BiTaO4 (space group Pnna) / r²SCAN / Bi 6s PDOS per atom integrated over occupied states: 1.7 / centroid of the occupied Bi 6s PDOS (E_VBM = 0): -7.94 eV / Bi 6p PDOS per atom integrated over occupied states: 1.3 / centroid of the occupied Bi 6p PDOS (E_VBM = 0): -3.53 eV / Ta 5d PDOS per atom integrated over occupied states: 2.3 / centroid of the occupied Ta 5d PDOS (E_VBM = 0): -3.68 eV
Y6GaS4 (space group Cmcm) / r²SCAN / maximum ρλ over the transport axes: 39.2 ×10⁻¹⁶ Ω m²
NiCrTe2 (space group P21/c) / r2SCAN+rVV10 / average Bader volume of Ni: 12.7 Å³ / average Bader volume of Cr: 11.8 Å³ / average Bader volume of Te: 32.1 Å³
WSF4 (space group Pca21) / r2SCAN+U+rVV10 / mean atoms-in-molecules (AIM) charge on W: 2.94 e / mean atoms-in-molecules (AIM) charge on S: -0.38 e / mean atoms-in-molecules (AIM) charge on F: -0.64 e
Cs2La2ZrSe6 (space group C2/m) / r2SCAN+rVV10 / mh* along b: 0.71 mₑ / effective hole mass parallel to a: 0.94 mₑ / hole effective mass mh* normal to the (001) plane: 17 mₑ
C18H15Cl3PSb (space group P-1) / r2SCAN+rVV10 / V/N: 11.9 Å3/atom
NaCo(CO3)(SO4) (space group P1) / r2SCAN+U / Co 3d PDOS per atom integrated over occupied states: 7.0 / centroid of the occupied Co 3d PDOS (E_VBM = 0): -3.69 eV / C 2p PDOS per atom integrated over occupied states: 1.4 / centroid of the occupied C 2p PDOS (E_VBM = 0): -5.72 eV / S 3p PDOS per atom integrated over occupied states: 1.2 / centroid of the occupied S 3p PDOS (E_VBM = 0): -6.84 eV
KZrVF7 (space group Pnna) / r2SCAN+U / effective electron mass in the b direction: 5.9 mₑ
GdHg (space group Pm-3m) / r²SCAN / Js: 1.75 T / spin polarization ratio at the Fermi level: 17 %
Ca2Ag3InGe4 (space group P-4m2) / r²SCAN / N(EF): 0.25 per eV per atom
PdAsO4 (space group C2/c) / r²SCAN / energy above the hull (EAH): 116 meV per atom / cohesive energy: 3.87 eV atom⁻¹ / calculated density: 4.57 g/cm³
Cu2Ge (space group P-62m) / r²SCAN / CIE 1976 lightness: 83 / a* value: -4 / CIE 1976 b* coordinate: 1 / CIELAB chroma C*: 4
Mg2RuH6 (space group Fm-3m) / r²SCAN / bulk/shear modulus ratio: 1.42 / vl: 6.63 km s⁻¹ / transverse elastic wave velocity vt: 4.00 km s⁻¹ / average elastic wave velocity vm: 4.42 km s⁻¹ / TD: 658 K / theoretical minimum κL: 2.0 W m-1 K-1
Li5La5Si4N12 (space group P-4b2) / r2SCAN shifted to the HSE06 gap / direct optical absorption onset E_onset at 1 μm⁻¹: 3.72 eV / computed offset of the absorption onset above the band gap: 0.19 eV / direct optical absorption onset E_onset at 10 μm⁻¹: 4.13 eV / direct optical absorption coefficient α at λ = 589 nm: 0.00 per μm / theoretical maximum power conversion efficiency of a 0.5 μm thick solar cell from direct absorption: 0.6 %
Ba2VS3F2 (space group Pnma) / r²SCAN / elastic constant C44: 22.8 GPa / elastic constant C55: 22.2 GPa / elastic constant C66: 29.3 GPa
Zr3AuAl3 (space group Cmcm) / r²SCAN / formation enthalpy: -0.54 eV atom⁻¹